Calculated properties

| formula | space group | system | method | remark | result |
|---|---|---|---|---|---|
| Ca2MnSnSe4 | P2/m | neutral Se vacancy (next to 3 Ca, 2 Mn and 1 Sn), 32-atom cell | DFT-PBEsol | doubtful: the moment doesn't fit the electron count, so bands are partly filled on this k-mesh | total spin moment per cell 19.1 μB; largest local spin magnetic moment μ_spin 4.364 μB |
| sillimanite (Al2SiO5) | - | Cu_Al center (6-fold site), 1 of 8 replaced | DFT-r2SCAN | - | total spin moment per cell 2 μB; largest local spin magnetic moment μ_spin 1.104 μB |
| Li2TaBiO6 | R3 | Hf substituting for Ta, 1 in 7 | HLE17 | - | total spin moment per cell 1 μB; largest local spin magnetic moment μ_spin 0.367 μB |
| VP2O7 | P1 | N_O center (site 2 of 4), 1 of 28 replaced | r²SCAN+rVV10 | - | total spin moment per cell 3 μB; largest local spin magnetic moment μ_spin 0.784 μB |
| Cd5HgS4Se2 | P3m1 | Ag_Hg center, 1 of 4 replaced | DFT (LDA) | doubtful: the moment doesn't fit the electron count, so bands are partly filled on this k-mesh | total spin moment per cell 0.530 μB; largest local spin magnetic moment μ_spin 0.078 μB |
| Zn3Ga2Si3N8 | Cmm2 | neutral V_N center (next to 1 Ga, 1 Si and 2 Zn), supercell size: 32 atoms | r²SCAN+D4 | doubtful | total spin moment per cell 0.333 μB; largest local spin magnetic moment μ_spin 0.038 μB |
| VPt3 | Pm-3m | Mg_Pt center, with 4.17% magnesium | DFT-PBEsol | doubtful: the k-mesh, or the interpolation on it, may be too coarse | total spin moment per cell 11.47 μB |
| tetragonal silicon disulfide | I-42d | Ga_Si center, 1 of 8 replaced | DD-r²SCANH | doubtful | total spin moment per cell 1 μB |
| zircon-type hafnium silicate | - | Cu_Hf center, 1 of 8 replaced | PBEsol+SOC | - | total spin moment per cell 2.948 μB; largest local spin magnetic moment μ_spin 0.911 μB; largest orbital moment magnitude on any atom 0.104 μB |
| Cs2BrClF2 | I4mm | neutral V_Br center, supercell size: 30 atoms | DFT-r2SCAN | - | total spin moment per cell 1 μB; largest local spin magnetic moment μ_spin 0.534 μB |
| Mg2Mo3O8 | P63mc | Mn substituting for Mo, 1 in 6 | DFT-r2SCAN | doubtful: a label or description may not fit the structure that was computed | total spin moment per cell 1 μB; largest local spin magnetic moment μ_spin 1.968 μB |
| alpha-lithium oxide | - | Cd_Li center, with 6.25% cadmium | PBEsol+D3(BJ) | doubtful: the moment doesn't fit the electron count, so bands are partly filled on this k-mesh | total spin moment per cell 0.532 μB; largest local spin magnetic moment μ_spin 0.062 μB |
| Sr2CdAs2 | Cmc21 | Sn_As center (6-fold site), 1 of 12 replaced | optB88-vdW | doubtful: the moment doesn't fit the electron count, so bands are partly filled on this k-mesh | total spin moment per cell 0.665 μB; largest local spin magnetic moment μ_spin 0.217 μB |
| CaCoF5 | C2/c | neutral Co_i center, supercell size: 28 atoms | DFT-HSE06 | not the ground state | total spin moment per cell 17 μB; largest local spin magnetic moment μ_spin 3.293 μB |
| scandium(III) sulfide | R-3 | neutral Sc_i center, supercell size: 30 atoms | DFT-PBEsol | doubtful | total spin moment per cell 0.155 μB; largest local spin magnetic moment μ_spin 0.028 μB |
| manganese(III) phosphate | Pnma | Ti_Mn center, with 25% titanium | TASK | not the ground state | total spin moment per cell 13 μB; largest local spin magnetic moment μ_spin 4.471 μB |
| KAlS2 | C2 | Zn_Al center (site 2 of 2), 1 of 8 replaced | DFT-r2SCAN | - | total spin moment per cell 1 μB; largest local spin magnetic moment μ_spin 0.247 μB |
| ZrMn6GaSn5 | P-6m2 | neutral Sn vacancy (site 1 of 4), 39-atom cell | BEEF-vdW | doubtful | total spin moment per cell 45.36 μB |
| NbAu2 | P6/mmm | Co_Nb center, 1 of 9 replaced | DFT-PBEsol | doubtful | total spin moment per cell 2.142 μB |
| HfZrTaS6 | P3m1 | Cr substituting for Ta, 1 in 4 | rVV10 | doubtful | total spin moment per cell 2.905 μB |
| Fr4OCl2 | I4/mmm | P_O center, 1 of 5 replaced | DFT-PBEsol | doubtful: the moment doesn't fit the electron count, so bands are partly filled on this k-mesh | total spin moment per cell 1.25 μB; largest local spin magnetic moment μ_spin 0.649 μB |
| Ga2Al3BN6 | R3 | Hg substituting for Ga (site 2 of 2), 1 in 8 | DFT (LDA) | - | total spin moment per cell 1 μB; largest local spin magnetic moment μ_spin 0.180 μB |
| MnB2TiO6 | R-3 | neutral V_Ti center, supercell size: 40 atoms | LAK | - | total spin moment per cell 16 μB; largest local spin magnetic moment μ_spin 3.951 μB |
| In2GaSe2S | P3m1 | P_Se center (site 2 of 4), 1 of 16 replaced | r²SCAN+D3(BJ) | - | total spin moment per cell 1 μB; largest local spin magnetic moment μ_spin 0.278 μB |
| silver bismuth tungstate | C2/m | neutral V_W center (4-fold site), supercell size: 24 atoms | DFT-r2SCAN | doubtful: the cell isn't fully relaxed | total spin moment per cell 2 μB; largest local spin magnetic moment μ_spin 0.431 μB |
| Co2PdNi | P-6m2 | neutral C_i center, supercell size: 36 atoms | SCAN+rVV10 | doubtful | total spin moment per cell 42.24 μB |
| Ni5Si | Cmmm | neutral V_Ni center (site 3 of 3), supercell size: 36 atoms | HSEsol | doubtful | total spin moment per cell 17.57 μB |
| LiZnCl3 | C2/m | neutral V_Zn center, supercell size: 30 atoms | r²SCAN+D4 | - | total spin moment per cell 2 μB; largest local spin magnetic moment μ_spin 0.861 μB |
| FeGe3 | P-1 | neutral Ge vacancy (site 2 of 3), 32-atom cell | DFT-r2SCAN | doubtful: the moment doesn't fit the electron count, so bands are partly filled on this k-mesh | total spin moment per cell 1.212 μB; largest local spin magnetic moment μ_spin 1.765 μB |
| HfSn3O8 | Immm | neutral V_Sn center (site 2 of 2), supercell size: 24 atoms | DFT-PBEsol | - | total spin moment per cell 4 μB; largest local spin magnetic moment μ_spin 0.794 μB |
| ZnInAlTe4 | I-4 | Zr_In center, 1 of 5 replaced | GAM | - | total spin moment per cell 0.994 μB; largest local spin magnetic moment μ_spin 0.638 μB |
| YGaAl6N8 | P-42m | neutral N vacancy (next to 3 Al and 1 Y), 32-atom cell | DFT-r2SCAN | doubtful | total spin moment per cell 1 μB |